Calculated properties

DFT (PBEsol) predicts that the band of the rock of CH3 bonded to Ru (the lower in wavenumber of 2 such; one mode per cell) at the reacting site after the step InMe3 → InMe2* + Me* on ruthenium(0001) carrying a quarter monolayer of oxygen in hcp hollows, (2×2) (computational cell 1.0 nm² in area) (remark: such values missed their lab check in r2SCAN+rVV10; another conformer than in r2SCAN+rVV10; the product may have lower forms) has a harm. freq. of 577 cm^-1.